Simulation summary

formula	system	method	remark	result
AlN	Zn atom occupying an Al lattice site (ZnAl), charge +1, spin 1, about Cs symmetry, nucleus: N with 4 Al at 1.88 to 1.91 Å, 2.98 Å from the atom with the most spin, mean of 3 alike	PBEsol on HSE06 geometries	-	isotropic ¹⁴N hfcc 0.58 MHz; ¹⁴N anisotropic hyperfine constant b (A∥ = a + 2b) 1.32 MHz; ¹⁴N quadrupole coupling constant e²qQ/h 0.31 MHz; integrated spin magnetization in the atom's Voronoi volume 0.052 electrons
GaN	Mn–Zn defect pair (MnGa–ZnGa), charge +1, spin 1, about Cs symmetry, nucleus: N with 1 Mn at 1.75 Å, 2 Ga at 2.02 Å and 1 Zn at 2.18 Å, 1.75 Å from the atom with the most spin	HSE06	-	isotropic ¹⁴N hfcc -3.23 MHz; ¹⁴N anisotropic hyperfine constant b (A∥ = a + 2b) -2.53 MHz; ¹⁴N quadrupole coupling constant e²qQ/h 1.27 MHz; asymmetry parameter of the electric-field-gradient (EFG) tensor 0.32; integrated spin magnetization in the atom's Voronoi volume -0.068 electrons; net s-electron spin within the atom's projector augmented-wave sphere -0.004 electrons
h-BN	C–vacancy defect pair (CB–VB), at the measured lattice, charge -1, spin 1/2, about Cs symmetry, nucleus: N with 2 B at 1.39 Å, with the most spin	r2SCAN on HSE06 geometries	in a test radical the isotropic part was over 25% off the all-electron value	isotropic ¹⁴N hfcc 110 MHz; ¹⁴N anisotropic hyperfine constant b (A∥ = a + 2b) 22.7 MHz